Simulation summary

At the transition-state theory on optB88-vdW//r2SCAN+rVV10 level, the reaction Ru(tmm)(CO)3 → Ru(tmm)(CO)2* + CO* (Ru(tmm)(CO)3 = tricarbonyl(trimethylenemethane)ruthenium) at a full inhibitor layer of diethyl disulfide (bound by Et2S2 → 2 C2H5S*; 2.8 per nm²) on bare TiN(100) surface (1.78 nm² cell, gas at 10 Pa) (remark: not checked against measurements; with estimated vibrations) shows a log10 of the reverse rate constant in s⁻¹ (250 °C) of 0.0.